Calculated properties

| formula | case | method | result |
|---|---|---|---|
| atomic H on the Rh(111) surface | the most weakly bound atom of an adsorbed layer of 10.6 H atoms/nm² (6 per cell), with the others left on the surface, most stable site | rev-vdW-DF2 | frequency ν of the softest of the three localized H modes with the host held fixed 776 cm⁻¹; wavenumber ν̃ of the second highest of three localised hydrogen vibrations in a static lattice 787 cm⁻¹; vibrational wavenumber of H in the frozen host (highest of its three modes) 1126 cm⁻¹ |
| H/Cu(111) | lowest-energy site at a coverage of 2.0 H/nm² | rev-vdW-DF2 | frequency ν of the softest of the three localized H modes with the host held fixed 792 cm⁻¹; wavenumber ν̃ of the second highest of three localised hydrogen vibrations in a static lattice 808 cm⁻¹; vibrational wavenumber of H in the frozen host (highest of its three modes) 1033 cm⁻¹ |
| transition state for H penetration into the Si-terminated CoSi₂(111) surface | H at 2.0 at./nm², between its strongest binding sites on the surface and within 2.58 Å below it | rev-vdW-DF2 | smaller of the two hydrogen normal-mode frequencies transverse to the reaction path with the host immobilized 1063 cm⁻¹; upper transverse-mode frequency of hydrogen in the rigid-lattice approximation 1551 cm⁻¹ |
| transition state for H penetration into the Al-terminated Al₃Ti(110) surface | H at 1.4 at./nm², between its strongest binding sites on the surface and within 2.15 Å below it | rev-vdW-DF2 | smaller of the two hydrogen normal-mode frequencies transverse to the reaction path with the host immobilized 1234 cm⁻¹; upper transverse-mode frequency of hydrogen in the rigid-lattice approximation 1363 cm⁻¹ |
| transition state for H penetration into the Si-terminated IrSi(011) surface | axes b < a < c, 1.3 H atoms/nm², between its most stable site on the surface and that up to 2.15 Å deep | rev-vdW-DF2 | smaller of the two hydrogen normal-mode frequencies transverse to the reaction path with the host immobilized 1312 cm⁻¹; upper transverse-mode frequency of hydrogen in the rigid-lattice approximation 1585 cm⁻¹ |
| transition-state structure for H diffusing into the Mo(110) slab | H at 1.8 at./nm², between its strongest binding sites on the surface and within 2.15 Å below it | rev-vdW-DF2 | smaller of the two hydrogen normal-mode frequencies transverse to the reaction path with the host immobilized 1372 cm⁻¹; upper transverse-mode frequency of hydrogen in the rigid-lattice approximation 1720 cm⁻¹ |
| subsurface hydrogen occupying an interstitial position in Ir(111) | 1.7 H/nm², most stable site at a depth of 2.15–4.3 Å | rev-vdW-DF2 | frequency ν of the softest of the three localized H modes with the host held fixed 618 cm⁻¹; wavenumber ν̃ of the second highest of three localised hydrogen vibrations in a static lattice 644 cm⁻¹; vibrational wavenumber of H in the frozen host (highest of its three modes) 653 cm⁻¹ |
| transition-state structure for H diffusing into the Pt(111) slab | H areal density 2.1 × 10¹⁴ cm⁻², lowest-energy subsurface site no deeper than 2.15 Å ↔ lowest-energy site at 2.15–4.3 Å depth | rev-vdW-DF2 | smaller of the two hydrogen normal-mode frequencies transverse to the reaction path with the host immobilized 1335 cm⁻¹; upper transverse-mode frequency of hydrogen in the rigid-lattice approximation 1341 cm⁻¹ |
| transition state for H penetration into the Al-terminated RuAl(100) surface | H at 1.4 at./nm², between its strongest binding sites on the surface and within 2.15 Å below it | rev-vdW-DF2 | smaller of the two hydrogen normal-mode frequencies transverse to the reaction path with the host immobilized 883 cm⁻¹; upper transverse-mode frequency of hydrogen in the rigid-lattice approximation 2437 cm⁻¹ |